Calculations on a bilayer of WSSe (Se-W-S from the bottom) on WSe2 midway between AbA BaB and AbA CbC stacking (sites lettered from the bottom, anions in capitals, strained to a common lattice) with rev-vdW-DF2 in Quantum ESPRESSO on VASP's geometries (remark: not checked against measurements; sensitive to the choice of valence shells) yield an energy relative to AbA BaB stacking of 22.89 meV per unit cell.
Calculations on a bilayer of MoSSe (Se-Mo-S from the bottom) on MoSe2 midway between AbA BaB and AbA CbC stacking (sites lettered from the bottom, anions in capitals, strained to a common lattice) with HSE06-D3(BJ) on r²SCAN+rVV10 geometries (remark: not checked against measurements; sensitive to the layer spacing, which this method didn't relax) yield an energy relative to AbA BaB stacking of 39.76 meV per unit cell.